DFT results

Substitutional Pt on the Ni site in Co3Ni (space group #194) (1 in 6) was studied in hybrid DFT (HSE06) (remark: doubtful: the cells may be in different spin or electronic states, so their differences needn't come from the stated change), where its D(E) averaged from about 0.4 eV below to about 0.4 eV above EF equals 0.321 states/eV per atom, its spin polarization near the Fermi level equals -42.85 %, its M_tot per cell equals 38.34 Bohr magnetons and its largest local magnetic moment (spin contribution) equals 2.140 Bohr magnetons.
Sc2HfRu3 (space group #164) was studied in HISS, where its D(E) averaged from about 0.4 eV below to about 0.4 eV above EF equals 0.414 states/eV per atom.
HfTiN2 (space group P63/mmc) was studied in DFT (r2SCAN), where its D(E) averaged from about 0.4 eV below to about 0.4 eV above EF equals 0.114 states/eV per atom.
Within BEEF-vdW, AlB2-type NbB2 (space group #191) is found to have a D(E) averaged from about 0.4 eV below to about 0.4 eV above EF of 0.351 states/eV per atom.